compound  case  functional  remark  result
reaction MoCl4* → MoCl3* + Cl* on Si-terminated Mo3Si(110) precovered with 3.7 N(CH3)2 per nm²  lateral cell area: 1.35 nm²  harmonic transition-state theory on rev-vdW-DF2  this method missed its lab check on clean surfaces' barriers; the layer rearranges into a higher form than its reference, and a lower one may exist; the search may have missed a lower arrangement of the layer; may be too fast, as any rise to the separated fragments isn't counted  log10 of the rate constant of the forward reaction in s⁻¹ at 200 °C 7.5; log10 of the rate constant of the forward reaction in s⁻¹ at 300 °C 8.5; log10 of the rate constant of the forward reaction in s⁻¹ at 400 °C 9.2; log10 of the reactive sticking coefficient at 300 °C, neglecting site blocking by the layer 0.0
reaction Cu(P(CH3)3)(acac)* → Cu(CH3C(O)CHC(CH2)O)(P(CH3)3)* + H* on Al-terminated θ-CuAl2(001) precovered with 5.5 CH3 per nm²  1.83 nm² cell, acac: acetylacetonate  harmonic transition-state theory on r²SCAN+rVV10//rev-vdW-DF2  the same calculation in rev-vdW-DF2 missed its lab check on clean surfaces' barriers; the surface itself rearranges; the layer rearranges into a higher form than its reference, and a lower one may exist; it may split as it lands; may be too fast, as any rise to the separated fragments isn't counted  log10 of the rate constant of the forward reaction in s⁻¹ at 200 °C -1.3; log10 of the rate constant of the forward reaction in s⁻¹ at 300 °C 1.2; log10 of the rate constant of the forward reaction in s⁻¹ at 400 °C 3.0
HCOOH* → CHOH* + O* on Ru(0001) with 1.3 hfac ligands per nm² preadsorbed  1.59 nm² cell, hfac: hexafluoroacetylacetonate  harmonic transition-state theory on rev-vdW-DF2  this method missed its lab check on clean surfaces' barriers; an adsorbed state may be short-lived  log10 of the rate constant of the forward reaction in s⁻¹ at 200 °C 2.6; log10 of the rate constant of the forward reaction in s⁻¹ at 300 °C 4.2; log10 of the rate constant of the forward reaction in s⁻¹ at 400 °C 5.4
HCOOH* → CHOH* + O* on Ir(111) with 2.5 Me-amd per nm²  1.61 nm² cell, Me-amd: N,N'-dimethylacetamidinate  harmonic transition-state theory on rev-vdW-DF2  this method missed its lab check on clean surfaces' barriers  log10 of the rate constant of the forward reaction in s⁻¹ at 200 °C 0.6; log10 of the rate constant of the forward reaction in s⁻¹ at 300 °C 2.4; log10 of the rate constant of the forward reaction in s⁻¹ at 400 °C 3.6; lg(k_rev/s⁻¹) at 300 °C, site-normalised, unit coverages 7.7